{"compound": "Ir4Si3", "space_group": "P-3m1", "method": "DFT-r2SCAN", "average volume per atom [Å^3/atom]": 14.8}
{"compound": "TiCa3O5", "space_group": "P1", "method": "DFT-r2SCAN", "average volume per atom [Å^3/atom]": 13.9}
{"compound": "Co8Ir2Pd9Sn", "space_group": "P4/mmm", "method": "DFT-r2SCAN", "average volume per atom [Å^3/atom]": 13.7}
{"compound": "Ru3Si", "space_group": "Pmma", "method": "DFT-r2SCAN", "average volume per atom [Å^3/atom]": 13.0}
{"compound": "InCuCs2Cl6", "space_group": "Fm-3m", "method": "DFT-HSE06", "average volume per atom [Å^3/atom]": 27.5}
{"compound": "CdMoS2", "space_group": "P-6m2", "method": "DFT-r2SCAN", "average volume per atom [Å^3/atom]": 20.4}
{"compound": "Sr2C3", "space_group": "C2/m", "method": "r2SCAN+rVV10", "average volume per atom [Å^3/atom]": 17.2}
{"compound": "Au5Ge3F", "space_group": "P1", "method": "DFT-r2SCAN", "average volume per atom [Å^3/atom]": 19.4}
{"compound": "CoTeO3", "space_group": "R-3", "method": "r2SCAN+U+rVV10", "average volume per atom [Å^3/atom]": 14.6}
{"compound": "W6Ta4Hf2Si", "space_group": "R-3m", "method": "DFT-r2SCAN", "average volume per atom [Å^3/atom]": 17.5}
{"compound": "ordered MoFeGe0.25Si0.75", "space_group": "Pm", "method": "DFT-r2SCAN", "average volume per atom [Å^3/atom]": 13.3}
{"compound": "BiIn3Te6", "space_group": "R-3m", "method": "r2SCAN+rVV10", "average volume per atom [Å^3/atom]": 34.6}